Calculations on neutral antisite As on the Sb sublattice (AsSb) in ordered HfSb₀.₅As₀.₂₅P₀.₂₅ [P3̄m1] (cell size N_atoms = 32) with PBEsol (remark: doubtful) yield a DOS within ~0.4 eV of EF of 0.254 states/eV per atom.

Calculations on neutral interstitial H (Hᵢ) in Y₄InSe₃ [I4/mmm] (cell size N_atoms = 32) with r2SCAN yield a DOS within ~0.4 eV of EF of 0.287 states/eV per atom.

With rev-vdW-DF2, we obtain for a (100) slab of Zr₄PtCu [I422] (film 13.3 angstroms in thickness) a WF of 3.46 eV.

With r2SCAN, we obtain for Fe₂W Laves phase a DOS within ~0.4 eV of EF of 0.933 states/eV per atom, a spin polarization P close to the Fermi level of -6.75 % and a maximum spin magnetic moment on a single atom of 2.420 Bohr magnetons.

With r2SCAN0, we obtain for a Nb substitutional on Si (NbSi) in α-quartz silicon(IV) oxide [P3₂21] (substituted fraction x = 1/9) (remark: doubtful: differences from other cells or methods may come from unequal k-meshes, smearings or other settings) a maximum spin magnetic moment on a single atom of 0.724 Bohr magnetons.

With PBEsol, we obtain for neutral interstitial He (Heᵢ) in ScCu₂O₄ [I4₁/a] (28-site supercell, all Δμ = 0 relative to the elemental phases) a formation energy of 2.67 eV.

With PBEsol, we obtain for the (11-20) surface of Cd4HgS4Se [R3m] (4.2 Å film) an E_vac − E_VBM of 5.79 eV.

With HISS, we obtain for a (010) slab of Ba₃NF₃ [P2₁/m] (film 6.0 angstroms in thickness) a theoretical minimum direct band gap of 2.074 eV.